First-principles data

| crystal | case | functional | remark | result |
|---|---|---|---|---|
| the reaction MoCp(CO)2(NO)* + O* → Mo(CO)2(NO)* + cyclo[CH(O)CHCHCHCH]* on Mo(110) precovered with 11.4 O per nm² | 1.75 nm² cell | harmonic transition-state theory on rev-vdW-DF2 | this method missed its lab check on clean surfaces' barriers; the layer rearranges into a higher form than its reference, and a lower one may exist; the layer rearranges into a lower form than its reference; the layer has a lower arrangement that the search missed; the path's real top is probably higher; only an estimate, as no saddle converged; may be too fast, as any rise to the separated fragments isn't counted | log10 of the forward rate constant in s⁻¹ at 200 °C, per site at unit coverages -30.5; log10 of the forward rate constant in s⁻¹ at 300 °C, per site at unit coverages -22.7; log10 of the forward rate constant in s⁻¹ at 400 °C, per site at unit coverages -17.2 |
| the reaction Ir(cod)(Cp)* → Ir(cyclo[CCHCHCHCH])(cod)* + H* on Ir(111) precovered with 7.4 O per nm² | 1.61 nm² cell, cod: 1,5-cyclooctadiene | harmonic transition-state theory on rev-vdW-DF2 | this method missed its lab check on clean surfaces' barriers; the barrier may be too high, as the path starts above the reactants' lowest state; may be too fast, as any rise to the separated fragments isn't counted | log10 kf(200 °C) in s⁻¹ 5.5; log10 kf(300 °C) in s⁻¹ 6.9; log10 kf(400 °C) in s⁻¹ 7.8 |
| CH3OH* → CH2OH* + H* on Ru(10-15) precovered with 1.2 dmpd nm⁻² | 1.69 nm² cell, dmpd: 2,4-dimethylpentadienyl | harmonic transition-state theory on rev-vdW-DF2 | this method missed its lab check on clean surfaces' barriers | log10 kf(200 °C) in s⁻¹ 7.8; log10 kf(300 °C) in s⁻¹ 8.5; log10 kf(400 °C) in s⁻¹ 9.0; log10 of the site-normalized backward rate constant in s⁻¹ at unit coverages, 300 °C 5.2 |
| bond scission in adsorbed SiHCl3 yielding SiCl3* + H* on the Ni/Si termination of NiSi(010) (Miller indices for b < a < c) | - | harmonic transition-state theory on rev-vdW-DF2 | this method missed its lab check on barriers | log10 kf(200 °C) in s⁻¹ 12.4; log10 kf(300 °C) in s⁻¹ 12.4; log10 kf(400 °C) in s⁻¹ 12.4; log10 of the site-normalized backward rate constant in s⁻¹ at unit coverages, 300 °C 7.6; log₁₀ of the surface reaction probability per collision from the gas phase at 300 °C 0.0 |
| decomposition of adsorbed SiH3N(C(CH3)(NCH3))(CH3) to adsorbed N,N'-dimethylacetamidinate and adsorbed SiH3 over the Co/Si-terminated (110) surface of CoSi2 | Me-amd: N,N'-dimethylacetamidinate | harmonic transition-state theory on rev-vdW-DF2 | this method missed its lab check on barriers; it probably has a faster way to split; DFT didn't follow the whole path | log10 kf(200 °C) in s⁻¹ 11.4; log10 kf(300 °C) in s⁻¹ 11.6; log10 kf(400 °C) in s⁻¹ 11.7; log10 of the site-normalized backward rate constant in s⁻¹ at unit coverages, 300 °C -2.8; log₁₀ of the surface reaction probability per collision from the gas phase at 300 °C -0.2 |
| reaction NiCp(NO)* → Ni(NO)* + (Cp)* on Al/Ni-terminated NiAl(110) precovered with 6.4 CH3 per nm² | surface cell area 0.94 nm² | harmonic transition-state theory on optB88-vdW//rev-vdW-DF2 | the same calculation in rev-vdW-DF2 missed its lab check on clean surfaces' barriers; a lower path may have been missed; only an estimate, as no saddle converged; may be too fast, as any rise to the separated fragments isn't counted | log10 kf(200 °C) in s⁻¹ -9.6; log10 kf(300 °C) in s⁻¹ -5.2; log10 kf(400 °C) in s⁻¹ -2.1; log₁₀ of the reaction probability per gas-surface collision at 300 °C, without blocking by the layer -7.0 |
| AlHF2* → AlF2* + H* on Al/Ru-terminated RuAl(110) | - | harmonic transition-state theory on r2SCAN+rVV10//rev-vdW-DF2 | the same calculation in rev-vdW-DF2 missed its lab check on barriers; the slab's lower magnetic state isn't used | log10 kf(200 °C) in s⁻¹ 11.6; log10 kf(300 °C) in s⁻¹ 11.9; log10 kf(400 °C) in s⁻¹ 12.2; log₁₀ of the surface reaction probability per collision from the gas phase at 300 °C 0.0 |
| reaction Cu(hfac)2* + H* → Cu(hfac)* + Hhfac* on Al/Cu-terminated θ-CuAl2(101) | Hhfac: hexafluoroacetylacetone (enol), hfac: hexafluoroacetylacetonate | harmonic transition-state theory on r2SCAN+rVV10//rev-vdW-DF2 | the same calculation in rev-vdW-DF2 missed its lab check on barriers; a bond is so stretched that an adsorbate may be little more than its pieces; the barrier may be far too high, as the path may not begin at the reactant's lowest pose; only an estimate, as no saddle converged | log10 of the forward rate constant in s⁻¹ at 200 °C, per site at unit coverages -2.8; log10 of the forward rate constant in s⁻¹ at 300 °C, per site at unit coverages 0.1; log10 of the forward rate constant in s⁻¹ at 400 °C, per site at unit coverages 2.1 |
| *SiIOH → *OH + *SiI on the Si-terminated (110) facet of Mo5Si3 | - | harmonic transition-state theory on RPBE//rev-vdW-DF2 | the barrier may be too low, as DFT didn't follow the whole path | log10 kf(200 °C) in s⁻¹ 2.8; log10 kf(300 °C) in s⁻¹ 4.4; log10 kf(400 °C) in s⁻¹ 5.6; log10 of the site-normalized backward rate constant in s⁻¹ at unit coverages, 300 °C 6.8 |
| cyclo[CH(SiCl)CHCHCHCH]* → (Cp)* + SiCl* on the Mo/Si-terminated tetragonal MoSi2(110) surface | - | harmonic transition-state theory on r2SCAN+rVV10//rev-vdW-DF2 | the same calculation in rev-vdW-DF2 missed its lab check on barriers | log10 kf(200 °C) in s⁻¹ 3.8; log10 kf(300 °C) in s⁻¹ 5.6; log10 kf(400 °C) in s⁻¹ 6.8; log10 of the site-normalized backward rate constant in s⁻¹ at unit coverages, 300 °C 7.0 |
| elementary step RhCl(PF3)2* → Rh(PF3)2* + Cl* on O-covered Rh(111) with 5.1 preadsorbed O atoms per nm² | surface cell area 1.57 nm² | harmonic transition-state theory on RPBE//rev-vdW-DF2 | the barrier may be too high, as the path starts above the reactants' lowest state; may be too fast, as any rise to the separated fragments isn't counted | log10 kf(200 °C) in s⁻¹ 9.3; log10 kf(300 °C) in s⁻¹ 9.9; log10 kf(400 °C) in s⁻¹ 10.3; log₁₀ of the reaction probability per gas-surface collision at 300 °C, without blocking by the layer -2.0 |
| the reaction Al(CH3)(Cp)* → Al(CH3)* + (Cp)* on Al/Cu-terminated η2-CuAl(001) (axes b < c < a) | - | harmonic transition-state theory on RPBE//rev-vdW-DF2 | the saddle has no imaginary mode on a rigid slab | log10 kf(200 °C) in s⁻¹ 12.0; log10 kf(300 °C) in s⁻¹ 12.2; log10 kf(400 °C) in s⁻¹ 12.3; log10 of the site-normalized backward rate constant in s⁻¹ at unit coverages, 300 °C 5.7 |
| F loss from WOF4* to give WOF3* and F* on the Si-terminated (112) facet of tetragonal-phase WSi2 already carrying 7.2 H adatoms per nm² | surface cell area 1.24 nm² | harmonic transition-state theory on RPBE//rev-vdW-DF2 | the barrier may be too high, as the path starts above the reactants' lowest state; the layer rearranges into a higher form than its reference, and a lower one may exist; may be too fast, as any rise to the separated fragments isn't counted | log10 kf(200 °C) in s⁻¹ 2.8; log10 kf(300 °C) in s⁻¹ 4.5; log10 kf(400 °C) in s⁻¹ 5.7 |
| SiHCl3* → SiCl3* + H* on I-precovered, Si-terminated TaSi2(10-12) (6.5 I/nm²) | surface cell area 1.53 nm² | harmonic transition-state theory on rev-vdW-DF2 | this method missed its lab check on clean surfaces' barriers; the surface itself rearranges; an adsorbed state may be short-lived; the barrier may be too high, as the path starts above the reactants' lowest state; the layer rearranges into a higher form than its reference, and a lower one may exist; the search may have missed a lower arrangement of the layer; may be too fast, as any rise to the separated fragments isn't counted | log10 kf(200 °C) in s⁻¹ -19.7; log10 kf(300 °C) in s⁻¹ -14.3; log10 kf(400 °C) in s⁻¹ -10.4 |
| reaction SiI2OC(CH3)(CHC(CH3)(O))* → SiIOC(CH3)(CHC(CH3)(O))* + I* at the Sc/Si-terminated ScSi(010) surface, with lattice constants c < a < b | - | harmonic transition-state theory on RPBE//rev-vdW-DF2 | further bonds break past the saddle | log10 kf(200 °C) in s⁻¹ 11.3; log10 kf(300 °C) in s⁻¹ 11.5; log10 kf(400 °C) in s⁻¹ 11.7; log10 of the site-normalized backward rate constant in s⁻¹ at unit coverages, 300 °C 0.7 |
| reaction Hf(N(CH3)2)4* → Hf(CH3NCH2)(N(CH3)2)3* + H* on Si-terminated HfSi(210) (axes b < c < a) | - | harmonic transition-state theory on optB88-vdW//rev-vdW-DF2 | the same calculation in rev-vdW-DF2 missed its lab check on barriers | log10 kf(200 °C) in s⁻¹ 4.9; log10 kf(300 °C) in s⁻¹ 6.3; log10 kf(400 °C) in s⁻¹ 7.3; log10 of the site-normalized backward rate constant in s⁻¹ at unit coverages, 300 °C 4.1; log₁₀ of the surface reaction probability per collision from the gas phase at 300 °C 0.0 |